Calculated properties

Task: estimate the r2SCAN meta-GGA result for Mg substituting for W at the unstable stacking fault for 1/2[1-11] slip on (110) in W in Im-3m, No. 229 (remark: not checked against measurements; the reference site may not be converged).
Answer: segregation energy (on the site nearest the fault plane, negative if bound) -0.542 eV and change in the fault energy per 1% of sites (estimated for a dilute random solution) -20.3 mJ/m²

Task: estimate the rev-vdW-DF2//r²SCAN+rVV10 result for the reaction In* + SiF4(g) → [1 Si in In's place, with 1 F adsorbed]* + InF3(g) at a top In atom (originally bonded to 5 O) on clean (111) surface of bixbyite In2O3 (surface unit cell of 1.78 nm²) (remark: not checked against measurements).
Answer: reaction energy of the conversion 2.45 eV

Q: What does scalar-relativistic PBE0 give for the Sc–Te pair (neutral atoms, isolated) (lowest-lying state found, unrestricted orbitals) (remark: unlike r2SCAN's)?
A: The net number of unpaired spins (1.5 Å apart) is 1.

Q: What does r2SCAN meta-GGA give for Pt3Al intermetallic in Pm-3m, No. 221 (r²SCAN geometry) (remark: the lattice has imaginary phonons at 295 K in one or more functionals)?
A: The product ρλ of resistivity and mean free path (constant mean free path) is 9.86 ×10⁻¹⁶ Ω m².

Q: What does HSE06 hybrid DFT give for vanadium on the carbon site in 3C-SiC (remark: this method missed its lab check on levels)?
A: The zero phonon line (hole capture at charge +1) is 1.25 eV, the relaxation energy (hole capture at charge +1) is 0.45 eV, the mean phonon energy (hole capture at charge +1) is 60 meV, the lower bound on the Huang Rhys factor (hole capture at charge +1) is 7.6, the classical barrier to nonradiative capture (hole capture at charge +1) is 0.35 eV and the emission peak if radiative (hole capture at charge +1) is 0.80 eV.

Q: What does r²SCAN+rVV10//rev-vdW-DF2 give for CCHCH(O)CHCHC* dissociation to CCHCHC(O)CHC* + H* at the (10-15) surface of ruthenium (remark: the same calculation in rev-vdW-DF2 missed its lab check)?
A: The activation barrier from the adsorbed reactant is 1.16 eV.

Q: What does B2GP-PLYP-D3(BJ)//ωB97X-D3(BJ) give for the gas-phase ion-pair formation e⁻ + n-C3F7 → C2F5⁺ + CF2⁻ + e⁻ (parent molecule: heptafluoropropyl radical) (remark: not checked against measurements)?
A: The thermochemical threshold energy at 0 K is 11.34 eV.

Q: What does HSE06 ΔSCF on r²SCAN geometries give for an O atom (of a hydroxyl; neighbours In at 2.20 Å (which has 4 O), In at 2.24 Å (6 O), In at 2.27 Å (5 O); H at 1.007 Å; 1.01 Å from the defect) at interstitial H (charge -1; as a hydroxyl; nearest metals Zn at 2.3 Å, In at 2.5 Å, In at 2.6 Å, In at 2.8 Å and In at 2.8 Å) in indium zinc oxide (amorphous, 1 In per 1 Zn) (remark: a learned potential made the glass; metals trap two of the electrons, and in HSE06 such forms are almost never as stable as charge +1; includes a lasting rearrangement of the glass; without the cell's charged background, about 0.2 eV higher per unit of positive charge)?
A: The core-level O 1s binding-energy shift (relative to its element's mean in the defect-free film) is 1.10 eV.

Q: What does r²SCAN+SOC + Boltzmann transport give for Pd2In3 intermetallic in P-3m1, No. 164 (remark: the same calculation in r2SCAN missed its lab check)?
A: The electron mean free path at 295 K, as ρλ over the phonon-limited resistivity (along a) is 17.0 nm, the electron mean free path at 295 K, as ρλ over the phonon-limited resistivity (along c) is 16.4 nm, the current-weighted electron mean free path at 295 K (along a) is 17.9 nm and the current-weighted electron mean free path at 295 K (along c) is 17.0 nm.

Q: What does HSE06 hybrid DFT give for rhodium germanide (RhGe4) in P3_121, No. 152 (r²SCAN geometry)?
A: The ballistic conductance per area (across the (0001) plane) is 0.282 ×10¹⁵ S/m², the ballistic conductance per area (across the (10-10) plane) is 0.156 ×10¹⁵ S/m², the ballistic conductance per area (across the (11-20) plane) is 0.154 ×10¹⁵ S/m² and the ballistic conductance per area (across the (10-11) plane) is 0.208 ×10¹⁵ S/m².

Q: What does rev-vdW-DF2 give for metal–ligand bond scission on Rh(111) (Rh(cyclo[CCHCHCHCH])(cod)* → Rh(cod)* + cyclo[CCHCHCHCH]*) (cod: 1,5-cyclooctadiene) (remark: this method missed its lab check)?
A: The activation barrier from the adsorbed reactant is 0.72 eV.

Q: What does HSE06 on r²SCAN geometries give for an O atom (bonded to 2 In and 1 Ga; 3.34 Å from the defect) at interstitial H (charge -1; as a hydroxyl; nearest metals Ga at 2.4 Å, Zn at 2.5 Å, Ga at 2.7 Å, In at 2.9 Å and Zn at 3.0 Å) in low-density a-InGaZnO4 model with ρ = 5.53 g·cm⁻³ (remark: such values missed their lab check; a learned potential made the glass; metals trap two of the electrons, and in HSE06 such forms are almost never as stable as charge +1; includes a lasting rearrangement of the glass)?
A: The quadrupole coupling C_Q of ¹⁷O is 4.79 MHz.

Task: estimate the rev-vdW-DF2 on r²SCAN+rVV10 geometries result for one Mo atom on free-standing pristine monolayer GaSe (remark: not checked against measurements; the top is a crossing of two electronic states; assumes that the spin changes freely).
Answer: barrier to pass through the sheet from its deepest site 2.95 eV

Task: estimate the ωB97M-V//ωB97X-D3(BJ) result for the gas-phase dissociative ionization e⁻ + InF(OH)2 → In(OH)2 + F⁺ + 2 e⁻ (remark: not checked against measurements).
Answer: thermochemical threshold energy at 0 K 22.03 eV

Q: What does B2GP-PLYP-D3(BJ)//ωB97X-D3(BJ) give for the removal of one fluorine atom from an isolated SiHFBr2 molecule to leave SiHBr2 (remark: not checked against measurements)?
A: The bond dissociation energy at 0 K is 6.43 eV.

Q: What does r²SCAN+rVV10 give for a short-circuited Fe(001)/BaTiO3(001)/Fe(001) capacitor with a tetragonal P4mm film (17 cation planes thick, ending in BaO, bcc Fe strained to fit the film, abrupt single-domain model, planes counted from the interface that the polarization points away from) (remark: not checked against measurements)?
A: The mean cation Bader charge in cation plane 13 is 1.56 e, the mean cation Bader charge in cation plane 14 is 2.27 e, the mean cation Bader charge in cation plane 15 is 1.56 e, the mean cation Bader charge in cation plane 16 is 2.26 e and the mean cation Bader charge in cation plane 17 is 1.43 e.